We ran PBEsol, quasi-harmonic to first order on HgIn3Sb3Te in R3m and found that its direction-averaged linear CTE at room temperature from PBEsol is 6.1 ppm/°C, its mean linear CTE (300–1000 K, PBEsol) is 6.4 ppm/°C, its mode-averaged Grüneisen parameter at room temperature calculated with the PBEsol functional is 0.65 and its PBEsol thermal pressure coefficient at room temperature is 0.76 MPa/K.
We ran r2SCAN+rVV10 on ZrTiTe2 in P-3m1 and found that its volume is 23.2 Å^3/atom.